Calculated properties

clean α-Al2O3(0001), surface Al atom (bonded to 5 O; 0.7 Å below the adsorbate-free surface's top heavy atom) beside reacted GaMe3 (split into CH3Ga (on O) and 2 × CH3 (on Al)), surface coverage 0.73 nm⁻² | PBEsol ΔSCF on r2SCAN+rVV10 geometries (remark: its lab check passed, but had no case like this; other products may be lower) | binding energy offset of the aluminum 2p3/2 photoemission peak from the substrate's own peak: -0.04 eV